First-principles data

* trigonal Sc₂Pd₃Al in P3̄m1, no. 164: PBEsol min. optical phonon freq. at Γ (imag. as negative) 41.95 1/cm
* triclinic Pb₅CdSe₃Te₃ in P1, no. 1, neutral lead vacancy (V_Pb) (next to 5 Se and 1 Te), 24-atom supercell, elemental reference states: HSE06 (remark: doubtful: it includes the strain energy of another functional's geometry) defect formation enthalpy ΔH_f 2.08 eV
* rhombohedral La₈SbP₃Te₄ in R3̄m, no. 166, neutral tellurium vacancy (V_Te) (site 1 of 2), calculated in a cell of 32 atoms: PBEsol density of states within about 0.4 eV of the Fermi energy 0.512 states/eV per atom
* monoclinic Hf₃TiS₇Se in Cm, no. 8, neutral selenium-on-sulfur antisite (Se_S) (site 3 of 7), 36-atom supercell, elemental reference states: r2SCAN+D3(BJ) defect formation enthalpy ΔH_f 0.53 eV
* monoclinic CoPt₄Ni₃Si₄ in Pm, no. 6, neutral hydrogen at an interstitial site (Hᵢ), calculated in a cell of 24 atoms: optB88-vdW density of states within about 0.4 eV of the Fermi energy 0.262 states/eV per atom
* tetragonal Mg₂AuGaSe₄ in I4̄2m, no. 121, neutral gallium vacancy (V_Ga), calculated in a cell of 32 atoms: PBEsol (remark: doubtful: the moment doesn't fit the electron count, so bands are partly filled on this k-mesh) total magnetization of the cell 1.143 μB, highest spin moment of any atom 0.108 μB
* Ba5Ca in P-62m, (10-10) surface, 19.1 Å film: r2SCAN+SOC (remark: doubtful: the cells may differ in a second way, such as a distortion that only some of them made, so their differences needn't come from the stated change) electron work function 2.29 eV
* Ca3NSb in P63/mmc, As substituting for Sb, 1 in 6: r2SCAN computed maximum gap around the Fermi energy 0.978 eV, computed highest occupied to lowest unoccupied eigenvalue gap 0.978 eV
* Ag2In2GeO6 in C2/m, neutral In vacancy, 33-atom cell, from the pure elements: PBEsol defect formation enthalpy ΔH_f 6.28 eV
* Zr₃AlC₂ MAX phase in P6₃/mmc, no. 194, magnesium replacing zirconium (Mg_Zr) (6-fold site), 1/24 substitution: r2SCAN+SOC (remark: doubtful: it includes the strain energy of another functional's geometry) ΔE_sub 3.48 eV
* Pd2CuIn3 in P4/mmm: HSE06 cell volume per atom 17.4 Å^3/atom
* tetragonal BaWO₄, cesium replacing barium (Cs_Ba), 1/4 substitution: HSE06 computed maximum gap around the Fermi energy 5.585 eV, computed highest occupied to lowest unoccupied eigenvalue gap 0.223 eV, total magnetization of the cell 1 μB, highest spin moment of any atom 0.231 μB
* orthorhombic Sc₃As₂ in Pnma, no. 62: HSE06 density of states within about 0.4 eV of the Fermi energy 0.514 states/eV per atom
* TlHBr2 in I4/mcm: HSE06 ΔH_f -0.65 eV per atom
* tetragonal Ba₂Cu₃BiO₆ in P4/mmm, no. 123, neutral copper vacancy (V_Cu) (10-fold site), calculated in a cell of 48 atoms: r2SCAN+SOC density of states within about 0.4 eV of the Fermi energy 0.494 states/eV per atom
* monoclinic Ca₂RhGeSn in C2/m, no. 12: HSE06 (remark: doubtful: it includes the strain energy of another functional's geometry) ΔH_f -0.78 eV per atom
* rhombohedral Y₈NSe₃S₃ in R3̄m, no. 166, neutral native yttrium interstitial (Yᵢ), calculated in a cell of 30 atoms: PBEsol density of states within about 0.4 eV of the Fermi energy 0.435 states/eV per atom
* (010) orthorhombic La₂AlSi surface in Amm2, no. 38, 9.0 Å thick film: HSE06 electron work function 3.05 eV
* (112̄0) trigonal BaLaPd₂Sb₂ surface in P3̄m1, no. 164, 9.1 Å thick film: MS-PBEl (remark: doubtful: it includes the strain energy of another functional's geometry) surface energy 0.78 J m-2
* tetragonal Nb₇Ru in I4/mmm, no. 139: PBEsol bulk modulus 203 GPa
* tetragonal CrMn₅Fe₂ in I4/mmm, no. 139: PBEsol (remark: doubtful) density of states within about 0.4 eV of the Fermi energy 1.163 states/eV per atom, spin polarisation near the Fermi level -12.58 %, highest spin moment of any atom 1.826 μB
* (100) tetragonal CuSn₄ surface in P4/nbm, no. 125, 6.3 Å thick film: PBEsol electron work function 4.07 eV
* orthorhombic Zr₃Pt₄Si₄ in Immm, no. 71, neutral boron at an interstitial site (Bᵢ), calculated in a cell of 33 atoms: BEEF-vdW density of states within about 0.4 eV of the Fermi energy 0.371 states/eV per atom
* monoclinic K₂Hg₂SO₃Cl₄ in P2₁/m, no. 11, neutral oxygen vacancy (V_O) (2-fold site), calculated in a cell of 24 atoms: r2SCAN computed maximum gap around the Fermi energy 1.551 eV, computed highest occupied to lowest unoccupied eigenvalue gap 1.551 eV